First-principles data

## gaseous PH2(OtBu), name: (tert-butoxy)phosphine
binary-encounter-Bethe (BEB) theory on Hartree-Fock orbitals with an ωB97M-V threshold results
remark: not checked against measurements
total electron ionization cross section at 70 eV: 15.5 Å²
total electron ionization cross section at 100 eV: 15.2 Å²
total electron ionization cross section at 200 eV: 12.1 Å²
total electron ionization cross section at 500 eV: 7.10 Å²
total electron ionization cross section at 1000 eV: 4.31 Å²

## gaseous Hf(OtBu)4, name: tetrakis(tert-butoxo)hafnium
binary-encounter-Bethe (BEB) theory on Hartree-Fock orbitals with an ωB97M-V threshold results
remark: not checked against measurements; Hartree-Fock's electronic state may differ from DFT's
total electron ionization cross section at 70 eV: 51.0 Å²
total electron ionization cross section at 100 eV: 50.5 Å²
total electron ionization cross section at 200 eV: 40.9 Å²
total electron ionization cross section at 500 eV: 24.4 Å²
total electron ionization cross section at 1000 eV: 14.9 Å²

## gaseous RhBr(CO)3, name: bromotricarbonylrhodium
binary-encounter-Bethe (BEB) theory on Hartree-Fock orbitals with an ωB97M-V threshold results
remark: not checked against measurements; Hartree-Fock's electronic state may differ from DFT's
total electron ionization cross section at 70 eV: 15.9 Å²
total electron ionization cross section at 100 eV: 15.9 Å²
total electron ionization cross section at 200 eV: 13.3 Å²
total electron ionization cross section at 500 eV: 8.15 Å²
total electron ionization cross section at 1000 eV: 5.03 Å²

## gaseous RhI(CO)3, name: tricarbonyliodorhodium
binary-encounter-Bethe (BEB) theory on Hartree-Fock orbitals with an ωB97M-V threshold results
remark: not checked against measurements; Hartree-Fock's electronic state may differ from DFT's
total electron ionization cross section at 70 eV: 17.4 Å²
total electron ionization cross section at 100 eV: 17.1 Å²
total electron ionization cross section at 200 eV: 14.0 Å²
total electron ionization cross section at 500 eV: 8.47 Å²
total electron ionization cross section at 1000 eV: 5.21 Å²

## gaseous PH2(NH2), name: aminophosphine
binary-encounter-Bethe (BEB) theory on Hartree-Fock orbitals with an ωB97M-V threshold results
remark: not checked against measurements
total electron ionization cross section at 70 eV: 6.83 Å²
total electron ionization cross section at 100 eV: 6.51 Å²
total electron ionization cross section at 200 eV: 5.02 Å²
total electron ionization cross section at 500 eV: 2.88 Å²
total electron ionization cross section at 1000 eV: 1.73 Å²

## gaseous AuBr3, name: gold tribromide
binary-encounter-Bethe (BEB) theory on Hartree-Fock orbitals with an ωB97M-V threshold results
remark: not checked against measurements; its ionization threshold is unsure; Hartree-Fock's electronic state may differ from DFT's
total electron ionization cross section at 70 eV: 16.0 Å²
total electron ionization cross section at 100 eV: 15.3 Å²
total electron ionization cross section at 200 eV: 11.9 Å²
total electron ionization cross section at 500 eV: 6.92 Å²
total electron ionization cross section at 1000 eV: 4.18 Å²

## gaseous CoF(CO), name: carbonylfluorocobalt
binary-encounter-Bethe (BEB) theory on Hartree-Fock orbitals with an ωB97M-V threshold results
remark: not checked against measurements; Hartree-Fock's electronic state may differ from DFT's
total electron ionization cross section at 70 eV: 5.82 Å²
total electron ionization cross section at 100 eV: 6.20 Å²
total electron ionization cross section at 200 eV: 5.74 Å²
total electron ionization cross section at 500 eV: 3.89 Å²
total electron ionization cross section at 1000 eV: 2.52 Å²

## gaseous PH, name: phosphorus monohydride
binary-encounter-Bethe (BEB) theory on Hartree-Fock orbitals with an ωB97M-V threshold results
remark: not checked against measurements
total electron ionization cross section at 70 eV: 4.29 Å²
total electron ionization cross section at 100 eV: 3.92 Å²
total electron ionization cross section at 200 eV: 2.83 Å²
total electron ionization cross section at 500 eV: 1.54 Å²
total electron ionization cross section at 1000 eV: 0.908 Å²

## gaseous GeMe3(OCH2CF3), name: trimethyl(2,2,2-trifluoroethoxy)germane
binary-encounter-Bethe (BEB) theory on Hartree-Fock orbitals with an ωB97M-V threshold results
remark: not checked against measurements
total electron ionization cross section at 70 eV: 18.6 Å²
total electron ionization cross section at 100 eV: 18.8 Å²
total electron ionization cross section at 200 eV: 15.8 Å²
total electron ionization cross section at 500 eV: 9.70 Å²
total electron ionization cross section at 1000 eV: 6.00 Å²

## gaseous InMe2(CH2tBu), name: dimethyl(neopentyl)indium
binary-encounter-Bethe (BEB) theory on Hartree-Fock orbitals with an ωB97M-V threshold results
remark: not checked against measurements
total electron ionization cross section at 70 eV: 23.5 Å²
total electron ionization cross section at 100 eV: 22.9 Å²
total electron ionization cross section at 200 eV: 18.2 Å²
total electron ionization cross section at 500 eV: 10.8 Å²
total electron ionization cross section at 1000 eV: 6.58 Å²

## gaseous GaMe2(NSi2H6), name: (disilylamido)dimethylgallium
binary-encounter-Bethe (BEB) theory on Hartree-Fock orbitals with an ωB97M-V threshold results
remark: not checked against measurements
total electron ionization cross section at 70 eV: 18.6 Å²
total electron ionization cross section at 100 eV: 17.9 Å²
total electron ionization cross section at 200 eV: 14.0 Å²
total electron ionization cross section at 500 eV: 8.25 Å²
total electron ionization cross section at 1000 eV: 5.05 Å²

## gaseous Ir(NH2)2, name: diamidoiridium
binary-encounter-Bethe (BEB) theory on Hartree-Fock orbitals with an ωB97M-V threshold results
remark: not checked against measurements; Hartree-Fock's electronic state may differ from DFT's
total electron ionization cross section at 70 eV: 11.5 Å²
total electron ionization cross section at 100 eV: 11.2 Å²
total electron ionization cross section at 200 eV: 9.06 Å²
total electron ionization cross section at 500 eV: 5.41 Å²
total electron ionization cross section at 1000 eV: 3.30 Å²

## gaseous SiHEt, name: ethylhydridosilicon
binary-encounter-Bethe (BEB) theory on Hartree-Fock orbitals with an ωB97M-V threshold results
remark: not checked against measurements
total electron ionization cross section at 70 eV: 9.72 Å²
total electron ionization cross section at 100 eV: 9.15 Å²
total electron ionization cross section at 200 eV: 6.91 Å²
total electron ionization cross section at 500 eV: 3.91 Å²
total electron ionization cross section at 1000 eV: 2.33 Å²

## gaseous AlCl2(Me-amd), name: dichloro(N,N'-dimethylacetamidinato)aluminium
binary-encounter-Bethe (BEB) theory on Hartree-Fock orbitals with an ωB97M-V threshold results
remark: not checked against measurements
total electron ionization cross section at 70 eV: 21.8 Å²
total electron ionization cross section at 100 eV: 21.2 Å²
total electron ionization cross section at 200 eV: 16.8 Å²
total electron ionization cross section at 500 eV: 9.81 Å²
total electron ionization cross section at 1000 eV: 5.93 Å²

## gaseous MoCl4(NH2), name: amidotetrachloromolybdenum
binary-encounter-Bethe (BEB) theory on Hartree-Fock orbitals with an ωB97M-V threshold results
remark: not checked against measurements; its ionization threshold is unsure; Hartree-Fock's electronic state may differ from DFT's
total electron ionization cross section at 70 eV: 18.5 Å²
total electron ionization cross section at 100 eV: 17.9 Å²
total electron ionization cross section at 200 eV: 14.2 Å²
total electron ionization cross section at 500 eV: 8.28 Å²
total electron ionization cross section at 1000 eV: 5.00 Å²

## gaseous GeMe3(NHMe), name: trimethyl(methylamino)germane
binary-encounter-Bethe (BEB) theory on Hartree-Fock orbitals with an ωB97M-V threshold results
remark: not checked against measurements
total electron ionization cross section at 70 eV: 17.5 Å²
total electron ionization cross section at 100 eV: 16.9 Å²
total electron ionization cross section at 200 eV: 13.2 Å²
total electron ionization cross section at 500 eV: 7.66 Å²
total electron ionization cross section at 1000 eV: 4.62 Å²

## gaseous GaH2Ph, name: dihydrido(phenyl)gallium
binary-encounter-Bethe (BEB) theory on Hartree-Fock orbitals with an ωB97M-V threshold results
remark: not checked against measurements
total electron ionization cross section at 70 eV: 16.1 Å²
total electron ionization cross section at 100 eV: 15.7 Å²
total electron ionization cross section at 200 eV: 12.5 Å²
total electron ionization cross section at 500 eV: 7.47 Å²
total electron ionization cross section at 1000 eV: 4.61 Å²

## gaseous PMe3, name: trimethylphosphine
binary-encounter-Bethe (BEB) theory on Hartree-Fock orbitals with an ωB97M-V threshold results
remark: not checked against measurements
total electron ionization cross section at 70 eV: 12.6 Å²
total electron ionization cross section at 100 eV: 12.0 Å²
total electron ionization cross section at 200 eV: 9.27 Å²
total electron ionization cross section at 500 eV: 5.31 Å²
total electron ionization cross section at 1000 eV: 3.19 Å²

## gaseous TiCpH3, name: (cyclopentadienyl)trihydridotitanium
binary-encounter-Bethe (BEB) theory on Hartree-Fock orbitals with an ωB97M-V threshold results
remark: not checked against measurements; Hartree-Fock's electronic state may differ from DFT's
total electron ionization cross section at 70 eV: 15.0 Å²
total electron ionization cross section at 100 eV: 14.6 Å²
total electron ionization cross section at 200 eV: 11.6 Å²
total electron ionization cross section at 500 eV: 6.82 Å²
total electron ionization cross section at 1000 eV: 4.14 Å²

## gaseous Te(iPr)Cl, name: chloro(isopropyl)tellurium
binary-encounter-Bethe (BEB) theory on Hartree-Fock orbitals with an ωB97M-V threshold results
remark: not checked against measurements
total electron ionization cross section at 70 eV: 16.1 Å²
total electron ionization cross section at 100 eV: 15.3 Å²
total electron ionization cross section at 200 eV: 11.7 Å²
total electron ionization cross section at 500 eV: 6.64 Å²
total electron ionization cross section at 1000 eV: 3.97 Å²

## gaseous TaCl4I, name: tetrachloroiodotantalum
binary-encounter-Bethe (BEB) theory on Hartree-Fock orbitals with an ωB97M-V threshold results
remark: not checked against measurements; Hartree-Fock's electronic state may differ from DFT's
total electron ionization cross section at 70 eV: 20.1 Å²
total electron ionization cross section at 100 eV: 19.2 Å²
total electron ionization cross section at 200 eV: 14.8 Å²
total electron ionization cross section at 500 eV: 8.47 Å²
total electron ionization cross section at 1000 eV: 5.08 Å²

## gaseous MoCl4(NCMe), name: (acetonitrile)tetrachloromolybdenum
binary-encounter-Bethe (BEB) theory on Hartree-Fock orbitals with an ωB97M-V threshold results
remark: not checked against measurements; Hartree-Fock's electronic state may differ from DFT's
total electron ionization cross section at 70 eV: 22.5 Å²
total electron ionization cross section at 100 eV: 21.9 Å²
total electron ionization cross section at 200 eV: 17.3 Å²
total electron ionization cross section at 500 eV: 10.1 Å²
total electron ionization cross section at 1000 eV: 6.10 Å²

## gaseous BBr3(PMe3), name: tribromo(trimethylphosphine)boron
binary-encounter-Bethe (BEB) theory on Hartree-Fock orbitals with an ωB97M-V threshold results
remark: not checked against measurements
total electron ionization cross section at 70 eV: 25.3 Å²
total electron ionization cross section at 100 eV: 24.0 Å²
total electron ionization cross section at 200 eV: 18.3 Å²
total electron ionization cross section at 500 eV: 10.4 Å²
total electron ionization cross section at 1000 eV: 6.20 Å²

## gaseous SnH2(OMe)2, name: dihydridodimethoxotin
binary-encounter-Bethe (BEB) theory on Hartree-Fock orbitals with an ωB97M-V threshold results
remark: not checked against measurements
total electron ionization cross section at 70 eV: 13.0 Å²
total electron ionization cross section at 100 eV: 12.8 Å²
total electron ionization cross section at 200 eV: 10.3 Å²
total electron ionization cross section at 500 eV: 6.15 Å²
total electron ionization cross section at 1000 eV: 3.74 Å²